{"compound": "SrCa3Mg", "space_group": "Pm-3m", "system": "Eu substituting for Sr, 1 in 6", "method": "SCAN+rVV10", "electronic density of states near the Fermi level (within about 0.4 eV) [states/eV per atom]": 1.028, "spin polarization P close to the Fermi level [%]": 10.68, "cell spin magnetic moment [μB]": 5.878, "highest spin magnetic moment among all atomic sites [μB]": 6.834}
{"compound": "CaMnSb₂", "space_group": "P4/nmm", "system": "(100) slab, 4.3 Å thick", "method": "PBEsol", "remark": "not the ground state; doubtful", "work function φ [eV]": 4.08}
{"compound": "HfTi₂Ge₂", "space_group": "P4/mbm", "method": "PBEsol", "incompressibility [GPa]": 141}
{"compound": "Bi₂Te₂Se", "space_group": "P2₁/m", "system": "(010) slab, 6.5 Å thick", "method": "HSE12s", "remark": "doubtful: the cell's symmetry or starting geometry may have kept it from a lower structure", "ionization potential (IP) [eV]": 5.42}
{"compound": "ordered In₀.₄Al₀.₆P₀.₆Sb₀.₄", "space_group": "R3m", "system": "magnesium substitutional on indium (Mg_In) (next to 1 P and 3 Sb), substitution level 1/8", "method": "r2SCAN", "remark": "doubtful: the moment doesn't fit the electron count, so bands are partly filled on this k-mesh", "cell spin magnetic moment [μB]": 0.556, "highest spin magnetic moment among all atomic sites [μB]": 0.071}
{"compound": "TiCr₂", "system": "thin (10-10)-oriented layer, ca. 8 Å thick, outermost chromium exchanged for iron", "method": "LDA", "remark": "doubtful", "work function φ [eV]": 3.97}
{"compound": "dialuminum trisulfide (Al₂S₃)", "space_group": "C2/m", "system": "(100) slab, 14.9 Å thick", "method": "HSE06", "calculated direct band gap [eV]": 2.789, "experimental value": "bulk Al2S3 (α, P61): band gap 4.1 eV (300 K)"}
{"compound": "vanadium trichloride (VCl₃)", "space_group": "R-3", "system": "freestanding sheet, 1-layer-thick film", "method": "rev-vdW-DF2", "ΔEf [eV atom⁻¹]": -1.36}
{"compound": "RuCu3Al8", "space_group": "Pm-3m", "system": "neutral Al-on-Cu antisite, 24-atom cell, from the pure elements", "method": "PBEsol", "energy of formation [eV]": 0.96}
{"compound": "Ga2AlB5N8", "space_group": "Pm", "system": "neutral B vacancy (site 2 of 5), 32-atom cell, from the pure elements", "method": "r2SCAN+D3(BJ)-ATM", "remark": "doubtful: it includes the strain energy of another functional's geometry", "energy of formation [eV]": 6.49}
{"compound": "NbCrP", "space_group": "P-62m", "system": "(10-10) slab, 11.0 Å thick", "method": "PBEsol", "magnetic moment [μ_B/atom]": 0.09}
{"compound": "tetragonal molybdenum digermanide", "system": "cadmium substitutional on germanium (Cd_Ge), 25% Cd-doped", "method": "LDA", "electronic density of states near the Fermi level (within about 0.4 eV) [states/eV per atom]": 0.568}
{"compound": "Mg2PdGa3", "space_group": "P63/mmc", "system": "(10-10) surface, 13.6 Å film", "method": "r2SCAN", "electronic density of states near the Fermi level (within about 0.2 eV) [states/eV per atom]": 0.248}
{"compound": "LaIrRhAs2", "space_group": "Cmme", "system": "Si substituting for As (4-fold site), 1 in 12", "method": "PBEsol", "substitution energy E_sub [eV]": -0.55}
{"compound": "Pd₃Cu₃In₂", "space_group": "Pmmm", "system": "germanium substitutional on indium (Ge_In), substitution level 1/8", "method": "r2SCAN", "unit-cell parameter a [angstrom]": 3.942, "unit-cell edge length b [angstrom]": 3.969, "unit cell dimension c [angstrom]": 7.548, "mean distance between the dopant and its 12 nearest neighbours [angstrom]": 2.704, "volume change per atom [%]": -1.084}
{"compound": "Hf2Mo4CN5", "space_group": "C2", "system": "neutral Mo-on-Hf antisite, 36-atom cell", "method": "r2SCAN", "mean radial shift ⟨Δr⟩ of the defect's first neighbours (negative if inward) [angstrom]": -0.002, "maximum atomic displacement in the host lattice [angstrom]": 0.151}
{"compound": "α-Al2O3", "space_group": "R-3c", "system": "Fe substituting for Al, 1 in 16", "method": "PBEsol", "remark": "doubtful: two programs disagree under PBEsol", "substitution energy E_sub [eV]": 5.32}
{"compound": "Ni₃Cu₇", "space_group": "C2/m", "system": "(010) slab, 7.1 Å thick", "method": "LDA", "work function φ [eV]": 5.10}
{"compound": "MgPd3Cu2", "space_group": "P-3m1", "system": "(10-10) surface, 14.7 Å film", "method": "PBEsol", "work function φ [eV]": 4.71}
{"compound": "rock-salt GaN", "space_group": "Fm-3m", "system": "Li substituting for Ga, 1 in 27", "method": "HSE06", "calculated largest gap near EF [eV]": 2.172, "calculated HOMO-LUMO energy gap ΔEHL [eV]": 0.000, "experimental value": "undoped GaN (wurtzite, P63mc): band gap 3.39 eV (298 K)"}
{"compound": "PrRuSi₂", "space_group": "P2₁/m", "system": "(010) slab, 4.1 Å thick", "method": "PBEsol", "work function φ [eV]": 3.60}
{"compound": "LiZrRhPb", "space_group": "F-43m", "method": "HISS+SOC", "calculated energy gap [eV]": 1.56}
{"compound": "SrRh₂O₆", "space_group": "P-31m", "system": "neutral strontium interstitial (Srᵢ), 27-site supercell, all Δμ = 0 relative to the elemental phases", "method": "HSE06", "remark": "doubtful: it includes the strain energy of another functional's geometry", "energy of formation [eV]": -5.23}
{"compound": "Ag₂CdSiTe₄", "space_group": "I-42m", "system": "(100) slab, 15.7 Å thick", "method": "r2SCAN", "ionization potential (IP) [eV]": 5.63}